Computed values

- Rb3Y3USe8 (R-3m): r2SCAN+rVV10 net magnetic moment μ 0.1 Bohr magnetons per atom
- GaS (P-6m2, hexagonal), p-type carriers: HSE06 with spin–orbit coupling S (900 K, doping 1e+21 cm⁻³) 78 μV/K